Computed values

Compound	Symmetry	Functional	Remark	Result
Ca3InN	Pm-3m	DFT-r2SCAN	-	magnetization M 0.00 Bohr magnetons per atom
MgZr3N	Pm-3m	DFT-r2SCAN	-	shear modulus G 70 GPa; modulus of elasticity in tension 179 GPa
TbPO4	P21/c	DFT-r2SCAN	4f moments left out	magnetization M 0.00 Bohr magnetons per atom
Mn2GaC MAX phase	-	DFT-r2SCAN	-	magnetization M 0.00 Bohr magnetons per atom